{"formula": "gas-phase reaction V(SiH3)Cl3 → VCl3 + SiH3", "xc": "ωB97M-V//PBE0-D3(BJ)", "remark": "not checked against measurements", "ΔrG (700 K, 1 bar) [kJ/mol]": 19}
{"formula": "the gas-phase reaction LaCp2(nPr) → LaCp2 + nPr", "xc": "ωB97M-V//PBE0-D3(BJ)", "remark": "not checked against measurements", "ΔrG (700 K, 1 bar) [kJ/mol]": 129}